(111)-oriented silicon in which every top surface atom carries one H atom, etch step (*Si)SiI3 + HCl(g) → *SiH + SiI3Cl(g) (HCl breaking the last Si-Si back bond), 1.15 nm² surface cell / HSE06-D3(BJ)//r²SCAN+rVV10 (remark: its k-points omit Γ, so the gap may be too wide) / calculated gap of the thin slab with its surface states (before the step) 1.85 eV / highest occupied level of the slab (before the step, relative to vacuum) -5.55 eV / lowest unoccupied level of the slab (before the step, relative to vacuum) -3.69 eV / calculated gap of the thin slab with its surface states (at the transition state) 1.55 eV / calculated gap of the thin slab with its surface states (after the step, with any gaseous product gone) 1.85 eV / highest occupied level of the slab (after the step, with any gaseous product gone, relative to vacuum) -5.27 eV
amorphous SiO2 surface bearing 4.1 Si-CH3 groups per square nanometer, etch step (*O)3Si(CH3) + HCl(g) → (*O)2SiCl(CH3) + *OH (HCl breaking the Si-O back bond), four-coordinate Si site, Si-O = 1.62/1.64/1.67 Å and Si-C = 1.85 Å in the initial state, 1.62 Å bond dissociates, 1.45 nm² periodic cell / HSE06-D3(BJ)//r²SCAN+rVV10 (remark: one patch of a glass that a learned potential made; one site of one small amorphous model; the saddle covers only part of the step) / calculated gap of the thin slab with its surface states (at the transition state) 6.72 eV
β-Si3N4(0001) with surface group densities of 6.0 nm⁻² for NH2 and 6.0 nm⁻² for NH, etch step (*N)2(*NH)SiH + HCl(g) → (*N)2(*NH)SiCl + H2(g) (HCl replacing H), 1.50 nm² surface cell / HSE06-D3(BJ)//r²SCAN+rVV10 / calculated gap of the thin slab with its surface states (before the step) 4.23 eV / highest occupied level of the slab (before the step, relative to vacuum) -4.96 eV / lowest unoccupied level of the slab (before the step, relative to vacuum) -0.73 eV / calculated gap of the thin slab with its surface states (at the transition state) 4.64 eV / calculated gap of the thin slab with its surface states (after the step, with any gaseous product gone) 4.36 eV / highest occupied level of the slab (after the step, with any gaseous product gone, relative to vacuum) -5.13 eV
4H-SiC(0001):H (1 H per top Si), etch step (*C)3SiH + HF(g) → (*C)3SiF + H2(g) (HF replacing H), 0.98 nm² surface cell / r²SCAN+rVV10 (remark: on the hexagonally stacked one of this polytype's two terraces) / calculated gap of the thin slab with its surface states (before the step) 2.84 eV / calculated gap of the thin slab with its surface states (at the transition state) 2.81 eV / calculated gap of the thin slab with its surface states (after the step, with any gaseous product gone) 2.82 eV
(2×1) Si0.5Ge0.5(100) with one chlorine atom chemisorbed on each atom of the surface dimers, etch step (*Ge)2SiCl2 + HCl(g) → (*Ge)SiCl3 + *GeH (HCl breaking the Si-Ge back bond; once the site has reacted with 1 HCl), 1.22 nm² slab cell, reaction at the Si with starting bonds of 2.05 and 2.07 Å to Cl and 2.40 and 2.41 Å to Ge, of which the 2.41 Å one is cleaved / HSE06-D3(BJ)//r²SCAN+rVV10 (remark: includes the strain of a crowded layer; its k-points omit Γ, so the gap may be too wide; one random arrangement of the alloy) / calculated gap of the thin slab with its surface states (before the step) 1.89 eV / highest occupied level of the slab (before the step, relative to vacuum) -6.59 eV / lowest unoccupied level of the slab (before the step, relative to vacuum) -4.70 eV / calculated gap of the thin slab with its surface states (at the transition state) 1.74 eV